When SiH3N(CH3)2 adsorbed on Mo(110) is calculated with detailed balance with unit sticking on optB88-vdW//rev-vdW-DF2 (remark: the same calculation in rev-vdW-DF2 missed its lab check on binding energies; some starts fell apart, so it may be short-lived), the base-10 logarithm of the desorption rate constant in s⁻¹ at 200 °C is -11.4, the base-10 logarithm of the desorption rate constant in s⁻¹ at 300 °C is -6.2 and the base-10 logarithm of the desorption rate constant in s⁻¹ at 400 °C is -2.5. We ran HSE06 (relaxed in HSE06) on fluorine incorporated in place of oxygen in an amorphous InGaZnO₄ network quenched at 270 kelvin per picosecond (at an O site originally bonded to Ga at 1.88 Å, In at 2.08 Å, Zn at 2.28 Å, In at 2.36 Å, Fermi level at the conduction band minimum, against ½F2 and ½O2) (remark: a learned potential made the glass; not checked against measurements; one site in one model; includes a lasting rearrangement of the glass) and found that its E_form, charge state -1 is 0.09 eV. We ran PBE0-D3(BJ) on the gas-phase reaction MoCp2H2 → MoCpH2 + Cp (remark: not checked against measurements; a ground state's spin is unsure) and found that its ΔH_diss(298 K) of the bond is 483.1 kJ/mol and its ΔS of reaction at T = 298 K and p = 1 bar is 260 J/(mol K). When the gas-phase reaction Al(iPr-amd)(CH3)2 → Al(iPr-amd)(CH3) + CH3 (iPr-amd: N,N'-diisopropylacetamidinate) is calculated with a collision-limit estimate on PBE0-D3(BJ) with Lindemann falloff (remark: not checked against measurements), the log10 of the upper limit to the rate constant in s⁻¹ at 300 °C in 100 Pa of N₂ is -13.4. When perovskite SrTiO3 with 2 Al for Ti and 1 O vacancy in 8 formula units (lowest arrangement found, stress-free, space group Amm2, pseudocubic axes a ≤ b ≤ c, single domain at 0 K and fixed strain) is calculated with LDA (remark: the same calculation in r2SCAN+rVV10 missed its lab check; functionals disagree over twofold along one direction; the cell is polar, so this may be a frozen ferroelectric's response; omits the quantum motion that keeps real SrTiO3 non-polar), the min. principal dielectric constant (static) is 68.2, the second-largest eigenvalue of the total (electronic + ionic) dielectric tensor is 79.6 and the maximum static dielectric eigenvalue ε_max is 239. We ran RPBE//rev-vdW-DF2 on the reaction Ru(PhEt)(chd)* + O* → Ru(PhEt)* + cyclo[CH(O)CH2CH2CHCHCH]* on Ru(0001) (PhEt: ethylbenzene, chd: 1,3-cyclohexadiene) (remark: this method puts whole depositions too far uphill) and found that its reaction energy with each species adsorbed separately is -1.17 eV. We ran LAK + Landauer transport on N at the Σ5 (210)[001] symmetric tilt grain boundary in fcc Ir (interstitial, 3.03 solute atoms per nm²) (remark: the same calculation in r2SCAN missed its lab check on pure metals' clean boundaries; the solute changed the boundary's structure) and found that its excess specific resistance relative to the clean boundary is 0.186 fΩ m², its RA product is 0.674 fΩ m², its mean reflection coefficient for electrons is 57.6 % and its ballistic Landauer conductance per unit area is 0.8553 ×10¹⁵ S/m². We ran HSE06 (relaxed in HSE06) on substitutional N on the O site in amorphous In-Zn-O (In:Zn = 1:3) (at an O site originally bonded to Zn at 2.02 Å, In at 2.11 Å, In at 2.11 Å, In at 2.45 Å) (remark: a learned potential made the glass; not checked against measurements, and a related check on crystals missed; the RPA puts such levels lower in energy; one site in one model) and found that its trap depth Ec − Et (−1/+1) is 0.54 eV. We ran r2SCAN-D4//ωB97X-D3(BJ) on the gas-phase dissociative ionization e⁻ + Ta(NtBu)(NEt2)2 → Ta(NtBu)(NEt2)⁺ (rearranged) + NEt2 + 2 e⁻ (remark: not checked against measurements) and found that its thermochemical onset at 0 K is 9.44 eV. We ran HISS on a near-interface N dangling bond with mixed back bonds (two Ga, one Al) for Si₃N₄ on polar-oriented Al₀.₂₅Ga₀.₇₅N (1.0 Å into the Al0.25Ga0.75N from interface 2, the N face, (000-1), of Al0.25Ga0.75N against Si3N4, total charge +1, reaction: N-H + H on an anion → bare N + H2) (remark: one path at one site in one model; the bonds that change differ from those named; the end was held apart, and is no minimum; the H2 is bound to the site; a lower spin state wasn't relaxed; not checked against measurements) and found that its energy of the final state with respect to the bare neutral dangling bond, a free H₂ molecule and a hole at the Al₀.₂₅Ga₀.₇₅N valence band maximum is -0.92 eV. We ran HSE06 on the N_O–N_O center in ZnO (in its lowest form at each charge) (remark: not checked against measurements) and found that its relaxation volume ΔV_rel of the -1 charge state, Fermi energy at the valence band edge is 0.9 Å^3, its relaxation volume in charge state -1 with the Fermi level at the conduction band minimum is -1.7 Å^3, its linear strain dependence of the formation energy under in-plane biaxial tension on (001), defect charge -1, Fermi level pinned at the valence band edge is -26 meV/%, its lowest slope of formation energy vs. tensile strain among defect orientations, uniaxial stress along [100], charge -1, Fermi level at the valence band maximum is -13 meV/% and its formation energy change per unit tensile strain under [100] uniaxial stress, highest value over orientations, q = -1, EF at the valence band maximum is -4 meV/%. When cubic rocksalt (B1) AlN with magnesium and hafnium substituting 12.5% and 12.5% of the cations, respectively (stress-free, one quasi-random Al36Mg6Hf6N48 cell) is calculated with r2SCAN+rVV10, the cell volume normalized per cation site is 17.96 Å^3. When the band of the Si-N stretch of NH2 bonded to Si (mixed with the motion of the slab's own bonds; 4 modes per cell) on dimerized Si(100)-(2×1) slab with one Si–NH₂ and one Si–H bond per dimer (all Si–NH₂ on the same side of the row) (1.2 nm² cell) is calculated with PBEsol, the d_avg of the bonds involved in the stretching mode is 1.751 Å. We ran PBE0-D3(BJ)//ωB97X-D3(BJ) on the gas-phase dissociation Ru(allyl)I(CO)3 → RuI(CO)3 + allyl (remark: not checked against measurements) and found that its bond dissociation energy D_0 is 2.45 eV. We ran HSE06 on the point defect Gaᵢ in hafnon (HfSiO₄) (in the lowest form on its migration path) (remark: not checked against measurements) and found that its relaxation volume ΔV_rel of the +1 charge state, Fermi energy at the valence band edge is 12.2 Å^3 and its relaxation volume in charge state +1 with the Fermi level at the conduction band minimum is 16.1 Å^3. When the Fᵢ–Hᵢ center in m-HfO₂ (net spin 0 μB at charge 0 and 1 μB at charge -1) is calculated with r2SCAN (remark: one charge is never the lowest (negative U); one charge would lose its carrier to a band), the mass-weighted displacement ΔQ between charge states 0 and -1 is 1.86 amu^½ Å and the maximum ionic displacement between the 0 and -1 charge states is 0.15 Å. When the gas-phase dissociative electron attachment e⁻ + RuCpMe(CO)2 → RuMe(CO)2 + Cp⁻ is calculated with ωB97M-V//ωB97X-D3(BJ) (remark: not checked against measurements), the thermochemical onset at 0 K is 2.41 eV. We ran r2SCAN on silicon at the coincidence-lattice interface of ruthenium (0001) with the titanium-terminated (111) face of TiN (one solute atom per 1.01 nm², matched at 16:13 surface cells, rotated by 13.9°, TiN strained by 0.3% and 0.3%) (remark: not checked against measurements; an idealized interface, with no sites tried inside the TiN) and found that its segregation energy at the most stable site, relative to a substitutional site in bulk Ru (negative = favorable segregation) is -0.61 eV. When an O vacancy with added 2 H near the interface of orthorhombic Hf0.5Zr0.5O2(100) on amorphous SiO2 (0.7 Å into the orthorhombic Hf0.5Zr0.5O2 from interface 1) is calculated with HISS (remark: one site in one model; not checked against measurements), the binding energy of 2 H relative to free atoms (positive = bound), in charge state +2 before and after is 5.29 eV, the binding energy of 2 H relative to free atoms (positive = bound), in charge state +1 before and after is 4.75 eV, the binding energy of 2 H relative to free atoms (positive = bound), in charge state 0 before and after is 5.96 eV and the binding energy (positive if bound) relative to 2 free H atoms (Fermi level at the CBM of orthorhombic Hf0.5Zr0.5O2) is 5.96 eV. When the gas-phase dissociation MgH(NEtMe) → Mg(NEtMe) + H is calculated with r2SCAN-D4//ωB97X-D3(BJ) (remark: not checked against measurements), the bond dissociation energy D_0 is 2.85 eV. We ran ωB97X-D3(BJ) on gaseous AuMe⁺ (doublet, cation of: methylgold) and found that its distance between the gold and carbon atoms is 2.069 Å. When the point defect B_C in 3C-SiC (#216) (charge -1, no free-carrier scattering, 1e20 defects/cm³) is calculated with HSE06 (partly with r2SCAN force constants) + T-matrix and Boltzmann transport (remark: the same calculation in r2SCAN missed its lab check on dopants that give free carriers; the defect's scattering is probably a little low; the change in the bonds probably reaches beyond the atoms calculated), the mean phonon relaxation rate due to defect scattering at 2 THz is 0.013 ns⁻¹, the mean phonon relaxation rate due to defect scattering at 3 THz is 0.066 ns⁻¹, the mean phonon relaxation rate due to defect scattering at 4 THz is 0.22 ns⁻¹, the mean phonon relaxation rate due to defect scattering at 6 THz is 1.4 ns⁻¹, the mean phonon relaxation rate due to defect scattering at 8 THz is 8.6 ns⁻¹ and the mean phonon relaxation rate due to defect scattering at 12 THz is 19 ns⁻¹. When a Si dangling bond (backed by three Si, a centre of the Pb family) near the interface of Si(001)/SiO₂ interface, model 2 (1.2 Å into the Si from interface 2, total charge 0, reaction: Si-H + H2O → Si-OH + H2) is calculated with HSE06 (remark: one path at one site in one model; not checked against measurements), the energy of reaction (final minus initial state) is -0.22 eV. When the point defect Auᵢ in Ti₅Si₃ (#193) is calculated with optB86b-vdW on r2SCAN geometries (remark: not checked against measurements; it pushes an atom of Si off its site), the heat of solution of Au from bulk gold is 1.09 eV. We ran RPBE on B19 AuCd (Pmma) (remark: not checked against measurements) and found that its specific Sharvin conductance, (111) plane is 0.760 ×10¹⁵ S/m² and its orientation-averaged ballistic conductance per unit area is 0.775 ×10¹⁵ S/m². We ran rev-vdW-DF2 on the surface step N(CH₃)₂* + NH₃* → HN(CH₃)₂* + NH₂* on the N/Ti-terminated (100) face of TiN (remark: not checked against measurements) and found that its reaction energy with each species adsorbed separately is 0.13 eV. We ran B2GP-PLYP-D3(BJ)//ωB97X-D3(BJ) on gaseous CoHF2 (name: difluorohydridocobalt) (remark: not checked against measurements; spin-contaminated) and found that its first vertical ionization energy is 11.32 eV, its ionization energy (adiabatic, cation rearranged) is 7.71 eV, its vertical electron affinity is 2.03 eV and its adiabatic electron affinity (AEA) is 3.15 eV. When the gas-phase reaction Ru3F15 → 3 RuF5 is calculated with ωB97M(2)//PBE0-D3(BJ) (remark: not checked against measurements; a ground state's spin is unsure), the dissociation enthalpy ΔH_diss at 298 K is 339.8 kJ/mol. We ran CCSD(T)//ωB97X-D3(BJ) on the gas-phase bond fission of AlF₂I yielding AlFI + F (remark: not checked against measurements) and found that its bond dissociation energy D_0 is 6.61 eV. We ran B2GP-PLYP-D3(BJ)//ωB97X-D3(BJ) on gaseous AlMe(NH2) (name: amido(methyl)aluminium) (remark: not checked against measurements) and found that its first vertical ionization energy is 7.27 eV, its first adiabatic ionization energy is 6.36 eV, its vertical electron affinity is 0.56 eV, its adiabatic electron affinity (AEA) is 0.85 eV and its anion vertical electron detachment energy (VEDE) is 1.08 eV. When an F atom (bonded to Si of the surface; one of 2 alike) of reacted F2 (split into 2 × F (on Si)) on bare CoSi2(111), ending in a Si-Co-Si trilayer (coverage 0.91 per nm²) is calculated with r2SCAN ΔSCF on r2SCAN+rVV10 geometries (remark: its lab check passed, but had no case like this; other products may be lower), the F 1s core-level binding energy relative to EF (calibrated against one experimental peak) is 684.79 eV. We ran rev-vdW-DF2 on substitutional Cl at the Ir site 3.5 Å below the Si-terminated IrSi(011) surface (lattice parameters b < a < c, Cl moves off the lattice site on relaxation) (remark: this method missed its lab check on pure metals; a whole plane shifted sideways, so it may depend on the slab's size) and found that its reaction energy for substituting Cl for Ir, consuming HCl(g) and yielding ½ H₂(g) and Ir(s) is 3.37 eV.